Computed values

The reaction Si-O + H2O → Si-OH + H-O of one molecule with one Si-O bond in amorphous SiO2 with one OH group to six Si (modelled as Si36O75H6) (at one 1.63 Å bond picked for a low transition state, with the attacked Si bonded to 4 O, and the leaving O to 2 Si at an angle of 138° to the bond, before the molecule comes) was studied in r²SCAN+rVV10 (remark: the glass is a bond-switching model), where its Bader charge on the attacked Si atom equals 3.26 e and its Bader charge q(O) of the leaving atom equals -1.63 e.
The reaction Si-N + HF → Si-F + H-N of one molecule with one Si-N bond in vitreous Si4O5N2 (reaction product at one 1.62 Å bond chosen for a low-energy saddle point, where the attacked Si had 4 N neighbours and the leaving N had 2 Si, its other bond lying at 142° to this one) was studied in r²SCAN+rVV10 (remark: a learned potential made the glass; the attacked bond doesn't fully break), where its Bader charge on the attacked Si atom equals 3.15 e, its Bader charge q(N) of the leaving atom equals -1.95 e, its atoms-in-molecules (AIM) net charge of the molecule's fluorine equals -0.86 e and its Bader charge on the transferred H atom equals 0.44 e.